Simulation summary

Crystal	Space group	Functional	Shear modulus [GPa]	Young's modulus [GPa]
SnOsNbLi	F$\bar{4}$3m	r²SCAN	81	212
RbB$_{2}$O$_{3}$F	P$\bar{3}$	r²SCAN	29	74